Computed values

Q: What does r2SCAN with half a core hole give for an O atom (neighbours Zn at 1.92 Å (which has 4 O), In at 2.00 Å (4 O), In at 2.08 Å (5 O); 2.39 Å from the defect) at an O vacancy (charge +2; the missing O was bonded to 3 In; nearest metals In at 2.4 Å, In at 2.6 Å, In at 2.9 Å, Zn at 3.1 Å and In at 4.0 Å) in amorphous InGaZnO4 of low density (4.75 g/cm³) (remark: such values missed their lab check; a learned potential made the glass)?
A: The defect-induced shift of the same atom's O K-edge onset is -0.54 eV and the change in oxygen K-edge X-ray absorption centroid energy from that of the same atom without the defect is -0.35 eV.